compound & space group & case & functional & remark & result \\
\hline
MoSi2 & I4/mmm & O trapped at a vacancy of Mo & PBEsol on rescaled r²SCAN geometries & not checked against measurements & base-10 logarithm of the number of vacancies per host atom needed to bind half of the oxygen atoms at 100 °C -43.1; base-10 logarithm of the number of vacancies per host atom needed to bind half of the oxygen atoms at 400 °C -24.4; base-10 logarithm of the number of vacancies per host atom needed to bind half of the oxygen atoms at 800 °C -15.7 \\
aqueous conversion of [Mg(NO3)(OH)(H2O)4] (octahedral, singlet, ligand bound by 1 O) to [Mg(NO3)(OH)(H2O)3] (octahedral, singlet, ligand bound by 2 O) & - & balanced by liquid water; ligand, in any protonation state: nitrate & ωB97M-V/SMD//B3LYP-D4 with 12 explicit outer waters and a learned potential's vibrations & not checked against measurements; unsure by about 10 kJ/mol & ΔG⦵ at 25 °C 11.0 kJ mol⁻¹ \\
amorphous ternary oxide containing indium and gallium in a mole ratio of 1 to 5 & - & O atom (neighbours Ga at 1.88 Å (which has 4 O), Ga at 1.90 Å (5 O), Ga at 1.91 Å (5 O)), quenched structure 8, no defects, broadening of 1 eV, energy axis shifted so the ZnO peak matches experiment & r²SCAN with half a core hole & not checked against measurements; a learned potential made the glass & O K-edge XAS peak cross-section (1st of 3 peaks) 1.65 Mb; maximum cross-section σ$_{max}$ of O K-edge absorption peak 2 of 3 1.09 Mb; O K-edge XAS peak height (absolute cross section, 3rd of 3 peaks) 0.75 Mb \\
aqueous-phase Ge–O bond cleavage by H2O in the Ge(OH)$_{3}$-OSiH$_{3}$ model cluster for the oxide of SiGe & - & associative reaction in pure water with 2 more waters included explicitly & r²SCAN-D4/SMD//B3LYP-D4 & this method missed its lab check; in ωB97M-V/SMD it lies below a neighboring minimum, so is no barrier from that side & Gibbs free energy change at 25 °C from the separated reactants to transition state 1 (Ge-O bond-forming step) 21.5 kJ mol⁻¹; Gibbs free energy change from the isolated reactants to the second transition state (involving 2 H transfers) at 25 °C 37.4 kJ mol⁻¹; relative Gibbs energy of TS4 (Ge-O bond breaking, 25 °C, separated reactants set to zero) 38.0 kJ mol⁻¹ \\
adsorbed Hf monomer on ML 1T-HfS$_{2}$ & - & - & GGA-PBEsol & the same calculation in r2SCAN+rVV10 missed its lab check on barriers & hopping barrier along the easiest diffusion direction 0.887 eV \\
aqueous oxidation of the Si-Si bond of SiF-Si at a corner of a ten-atom cage cut from silicon and capped with H, as on a (111) face (a cluster model of silicon) by peracetic acid with HF & - & extra explicit H2O: 3, etchant: 1 M and preassociated, oxidation: multistep & LC-ωPBE-D3(BJ)/SMD//B3LYP-D4 & this method missed its lab check; the change with temperature is unreliable & log10 of the Eyring rate constant per bond (s⁻¹) at 80 °C and 1 M preassociated etchant -3.9 \\
interstitial H close to the a-SiO$_{2}$/($\bar{2}$01)-oriented β-Ga$_{2}$O$_{3}$ interface & - & 5.2 Å into the β-Ga2O3 from interface 1, bonded to 1 O at charge +1, bonded to 1 Ga at charge -1 & r²SCAN & one site in one model; a metastable level in HSE06; the H stays a proton, with its electrons on the stack's own atoms; the same calculation in HSE06 missed its lab check & ε(0/-1) above the β-Ga$_{2}$O$_{3}$ valence band maximum 2.29 eV \\
ordered Ga$_{0.125}$Al$_{0.875}$N & Cm, #8 & Mn-for-Al substitution ($\mathrm{Mn_{Al}}$), ordered alloy, 4b site with 4 N nearest neighbors at an average distance of 1.89 Å, chemical potentials set to those of the pure elements & r²SCAN with HSE06 band edges & not checked against measurements & defect formation energy with E$_{F}$ halfway between the VBM and CBM 3.21 eV; preferred defect charge q with the electron chemical potential at mid-gap 0.00 e \\
SiH$_{3}$CH$_{3}$* → SiH$_{2}$CH$_{3}$* + H* on O-precovered, Si-terminated Mo$_{3}$Si(110) (17.0 O/nm²) & - & supercell area of 1.35 nm² & harmonic transition-state theory on RPBE//rev-vdW-DF2 & the surface itself rearranges; the layer rearranges into a lower form than its reference; it may split as it lands; the layer has a lower arrangement that the search missed; counts from the reactant's rearranged layer; the top may be too high, as its layer is in a higher form than the reactant's; the search may have missed a lower arrangement of the layer; may include a further rebuilding of the surface & log₁₀ of the forward rate constant k$_{f}$ (s⁻¹) at 200 °C -3.5; log₁₀ of the forward rate constant k$_{f}$ (s⁻¹) at 300 °C -0.7; log₁₀ of the forward rate constant k$_{f}$ (s⁻¹) at 400 °C 1.3 \\
gaseous Co(CO)2(NO)(thf)⁺ & - & doublet, cation of: dicarbonyl(nitrosyl)(tetrahydrofuran)cobalt & ωB97X-D3(BJ) & - & shortest centre–ligand Co–C bond distance 1.943 Å; maximum centre-to-ligand Co–C distance 1.973 Å; Co–N interatomic distance 1.810 Å; distance between the central Co atom and a coordinating O atom 1.991 Å; θ_C-Co-C 99 degrees; smallest ∠(C–Co–N) 101 degrees \\
dissociation of adsorbed Al(CH$_{3}$)$_{2}$Cl into Al(CH$_{3}$)$_{2}$* and Cl* on Al-terminated Al$_{3}$Ti(110) bearing 3.6 N(CH$_{3}$)$_{2}$ per nm² & - & supercell area of 1.4 nm² & harmonic transition-state theory on optB88-vdW//rev-vdW-DF2 & the same calculation in rev-vdW-DF2 missed its lab check on clean surfaces' barriers; the layer rearranges into a higher form than its reference, and a lower one may exist; any barrier to entering the layer is left out; may be too fast, as any rise to the separated fragments isn't counted & log10 of the reactive sticking probability at 300 °C, assuming no blocking by the layer -3.9 \\
unsupported ultrathin film of rutile-phase GeO$_{2}$ (P42/mnm) consisting of 4 cation planes parallel to (110) & - & 2×1 cell, 1 × (O → 2 F) on each face, 36 Å² cell & r²SCAN+rVV10 & not checked against measurements & average bond length d$_{avg}$ of surface O coordinated to 3 metal atoms 1.90 Å; avg. Bader charge of surface O (CN = 3) -1.27 e \\
amorphous 3:1:1 indium-gallium-zinc oxide & - & H on metal at an O vacancy holding two H (charge 0) & r²SCAN & such values missed their lab check, which had only other elements; a learned potential made the glass; some sites aren't minima in HSE06; some sites include a lasting rearrangement of the glass & ²H nuclear quadrupole coupling constant C_Q (mean absolute value, 16 sites) 0.064 MHz; ²H quadrupole coupling e²qQ/h (C_Q), smallest magnitude among 16 sites 0.048 MHz; largest absolute ²H quadrupole coupling constant C_Q among 16 sites 0.086 MHz; 1σ variation over 16 sites in the unsigned ²H NMR quadrupolar coupling C_Q 0.011 MHz; average absolute quadrupolar coupling constant C_Q of H-2, 3 sites bonded to 1 In and 1 Ga 0.076 MHz; average absolute quadrupolar coupling constant C_Q of H-2, 6 sites bonded to 1 In and 1 Zn 0.062 MHz \\
reactant complex of the gas-phase abstraction Al(CH3CH(CH3)O)(CH3)2 + Cl → Al(CH3CH(CH3)O)(CH2)(CH3) + HCl & - & spin-1/2 state & ωB97X-D3(BJ) & - & molar entropy at 298 K and 1 bar referenced to the isolated reactants -117.8 J/(mol K); Al–Cl bond length (additional bond between the reactants) 2.13 Å; Al-Cl Mayer bond order (extra bond between the reactants) 1.10; Hirshfeld charge of the first reactant fragment 0.25 e; fragment spin population of reactant 1 0.97 \\
bare cubic TaN(100), distorted & - & Ti atom (bonded to 4 Cl, and to N and 2 Ta of the surface) of intact adsorbed TiCl4, coverage 0.65 per nm² & r²SCAN on r²SCAN+rVV10 geometries & the thin slab distorts; the surface is metastable, as it has a lower form & Bader effective charge of titanium in the ground state 1.57 e; final-state Bader charge of Ti, including the core-hole charge 1.22 e; Bader electron gain ΔN of the adsorbate in response to core ionization (overestimates the transferred charge) 1.28 \\
AlH3(N(CH3)3) adsorbed on Al-terminated Al3Ta(110) precovered with 7.2 Cl per nm² & - & supercell area of 1.4 nm² & rev-vdW-DF2 & the surface itself rearranges; an adsorbed state may be short-lived; the layer has a lower arrangement that the search missed; may include a further rebuilding of the surface & minimum Al-Al bond length between adsorbate and surface 2.84 Å; minimum adsorbate–surface Al–Ta distance 3.20 Å; minimum adsorbate–surface H–Ta distance 1.91 Å; minimum adsorbate–surface H–Al distance 1.70 Å; r(Al–N) within the adsorbate 2.09 Å; r(C–N) within the adsorbate 1.49 Å \\
Y-doped polar orthorhombic HfO$_{2}$ (Pca2₁) with Y on 6.25% of cation sites, compensating vacancies on 1.56% of O sites, and the dopants filling adjacent cation planes normal to b in turn & - & relaxed lattice, Hf$_{30}$Y$_{2}$O$_{63}$ simulation cell & LDA & - & ⟨ε^S⟩, static relative permittivity 21.4; ε$_{a}$ at fixed strain (static, long axis) 19.0; clamped static relative permittivity along b 22.9; static dielectric constant parallel to the polarization axis c at constant strain 22.3 \\
wurtzite AlN & P6$_{3}$mc, #186 & Zr-for-Al substitution adjacent to a Mg-for-Al substitution ($\mathrm{Zr_{Al}}$–$\mathrm{Mg_{Al}}$), charge -1, spin 1/2, about Cs symmetry, nucleus: N with 3 Al at 1.84 to 1.88 Å and 1 Zr at 2.13 Å, 2.13 Å from the atom with the most spin, mean of 2 alike & DD-PBE0 on HSE06 geometries & - & a$_{iso}$(¹⁴N) -1.03 MHz; axial part b of the ¹⁴N hyperfine interaction (A∥ = a$_{iso}$ + 2b) 1.69 MHz; e²Qq/h (¹⁴N) -0.74 MHz; site spin magnetisation (Voronoi-cell integration) 0.047 electrons \\
W(110), with half a layer of O in threefold hollows (2×1) & - & band of the symmetric C-H stretch of CH3 bonded to Si (3 modes per cell) at the reacting site after the step SiMe3(NMe2) → SiMe3* + NMe2*, 1.1 nm² cell & GGA-PBEsol & such values missed their lab check in r2SCAN+rVV10; the product may have lower forms & intensity-weighted ⟨ν̃_harm⟩ 2950 cm⁻¹ \\
gaseous GeMe(NMe2) & - & name: (dimethylamido)(methyl)germanium & binary-encounter-Bethe (BEB) theory on Hartree-Fock orbitals with an ωB97M-V threshold & this method missed its lab check & maximum total electron ionization cross section σ$_{max}$ 14.5 Å² \\
2H-MoSe$_{2}$ (P63/mmc) with 6.25% of the Se atoms replaced by Cl (2.0×10²¹ cm⁻³) & - & bulk layered material, dopants in the neutral charge state, periodically repeated, pristine-host r2SCAN+rVV10 cell, 3m point symmetry at the dopant site, without SOC & TASK on r²SCAN+rVV10 geometries & not checked against measurements; another form is close in energy, and other methods may prefer it; its carriers are neither clearly free nor bound & energy of the conduction valley at 0.25 along K→H above the CBM, undoped host 0.032 eV; depth of the valence valley at K below the valence band edge in the undoped host 0.330 eV; change in the K-point valence valley depth below the VBM due to doping -0.032 eV \\
amorphous ternary oxide containing gallium and zinc in a mole ratio of 2 to 1 & - & O atom (bonded to 1 Ga and 3 Zn at 1.90 to 2.03 Å), pristine structure from quench run 5 & HSE06 on r²SCAN geometries & such values missed their lab check; a learned potential made the glass & ¹⁷O quadrupole coupling constant (C_Q) 1.36 MHz \\
the reaction Ni(acac)2(g) + 13/11 SiH4(g) → Ni(s) + 13/11 SiH3OC(CH3)(CHC(CH3)(O))(g) + 4/11 CH3C(CH2)OH(g) + 13/11 C2H4(g) + 7/11 CO2(g) & - & acac: acetylacetonate & rev-vdW-DF2 & this method missed its lab check, putting depositions too far uphill & E$_{elec}$(products) − E$_{elec}$(reactants) 0.20 eV; Δ$_{r}$G at 200 °C, p$_{i}$ = 1 bar for every gas -0.85 eV; Δ$_{r}$G at 300 °C, p$_{i}$ = 1 bar for every gas -1.06 eV; Δ$_{r}$G at 400 °C, p$_{i}$ = 1 bar for every gas -1.28 eV \\
Y atom dissolved interstitially in amorphous TiN & - & atom relaxed after insertion at the largest voids, unweighted mean over sites & r²SCAN & not checked against measurements; a learned potential made the glass; an estimate, as the glass settled further at some sites & E$_{sol}$ vs. bulk Y -0.29 eV \\
M-phase (P21/c) Hf$_{0.5}$Zr$_{0.5}$O$_{2}$ ($\bar{1}$11) film with 5 layers of metal ions and vacuum on both sides & - & layered Hf/Zr ordering, 4 adsorbed HF per face, 44 Å² surface cell & PBEsol on r²SCAN+rVV10 geometries & not checked against measurements; sensitive to the arrangement of H & absolute vacuum-level difference between the two surfaces 0.02 eV \\
zinc-blende InP & F$\bar{4}$3m, #216 & In vacancy adjacent to a P-on-In antisite defect ($\mathrm{V_{In}}$–$\mathrm{P_{In}}$), charge 0, spin 1/2, about Cs symmetry, nucleus: P with 4 In at 2.56 to 2.58 Å, 4.07 Å from the atom with the most spin, mean of 2 alike & PBEsol on HSE06 geometries & a lower, rearranged state exists & site spin magnetisation (Voronoi-cell integration) 0.046 electrons \\
O$_{2}$ on fluorinated α-Al$_{2}$O$_{3}$(0001), terminal F density 5.1 nm⁻², bridging F density 5.1 nm⁻² & - & associative (non-dissociative) adsorption at 0.73 nm⁻² & HSE06-D3//r²SCAN+rVV10 & not checked against measurements & adsorbate binding energy E$_{b}$ (more negative = stronger binding) -0.11 eV \\
CH$_{3}$NC(CH$_{3}$)NCH* → CH$_{3}$CNCH* + CH$_{3}$N* on Co/Si-terminated CoSi$_{2}$(110) & - & - & harmonic transition-state theory on r²SCAN+rVV10//rev-vdW-DF2 & the same calculation in rev-vdW-DF2 missed its lab check on barriers & log₁₀ of the forward rate constant k$_{f}$ (s⁻¹) at 200 °C 4.9; log₁₀ of the forward rate constant k$_{f}$ (s⁻¹) at 300 °C 6.3; log₁₀ of the forward rate constant k$_{f}$ (s⁻¹) at 400 °C 7.3; log10(k$_{rev}$/s⁻¹) at 300 °C, per site at unit coverages 1.1 \\
bare β-Ga2O3(010) & - & surface Ga atom (bonded to 5 O; 1.8 Å below the adsorbate-free surface's top heavy atom) beside reacted WF6 (split into F5W (on Ga and O) and F (on Ga)), coverage 0.73 per nm² & HSE06 ΔSCF on r²SCAN+rVV10 geometries & its lab check passed, but had no case like this; the surface is metastable, as it has a lower form; its calibration, in a metal, may not carry over; other products may be lower & Ga 2p3/2 binding energy (referenced to the vacuum level of the adsorbate-free surface, calibrated to one measured line) 1123.63 eV \\
gas-phase dissociation V(NtBu)F3 → VF3 + NtBu & - & - & B2GP-PLYP-D3(BJ)//ωB97X-D3(BJ) & not checked against measurements & BDE at 0 K 4.74 eV \\
H$_{2}$O$_{2}$ on an initially clean (111) surface of Cu$_{2}$O & - & associative (non-dissociative) adsorption at 0.81 nm⁻² & rev-vdW-DF2//r²SCAN+rVV10 & at best metastable, as a reacted form is lower in r2SCAN+rVV10 & adsorbate binding energy E$_{b}$ (more negative = stronger binding) -1.06 eV \\
AlSc & Pm$\bar{3}$m, #221 & Ag diffusion by exchange with a vacancy, on the Sc sublattice, in a pair with one Sc vacancy & RPBE on r²SCAN geometries & not checked against measurements; the whole cell distorts, so it may depend on the cell's size; an upper bound; activation energies built on it missed their lab check & barrier to long-range 3D migration 1.37 eV; energy of the highest solute–vacancy exchange transition state above the lowest-energy solute–vacancy pair 1.33 eV \\